Computed values

PBEsol line-up and work functions (HSE06 valence edge cancels) gives Ir/BeTe(1 ML)/Si(110) a Fermi-level pinning slope S of 0.15. PBEsol line-up and work functions (HSE06 valence edge cancels) predicts that rhodium on a film of 2 ZnSe atomic layers on (110)-oriented GaP has a Fermi-level pinning slope S of 0.13. PBEsol line-up and work functions (HSE06 valence edge cancels) predicts that calcium on a film of 2 MgS atomic layers on (110)-oriented InP has a Fermi-level pinning slope S of 0.43. PBEsol line-up and work functions (HSE06 valence edge cancels) predicts that Ag on 3-plane AlAs on Ge(110) has a Fermi-level pinning slope S of 0.082. PBEsol line-up and work functions (HSE06 valence edge cancels) gives Ca on 2-plane AlP on GaP(110) a Fermi-level pinning slope S of 0.12.